{"formula": "rhombohedral AsBInP", "sg": "R3m", "xc": "r2SCAN", "ΔHf [eV atom⁻¹]": 0.0}
{"formula": "PNO", "sg": "I212121", "xc": "DD-r2SCANH", "calculated band-gap energy [eV]": 8.6}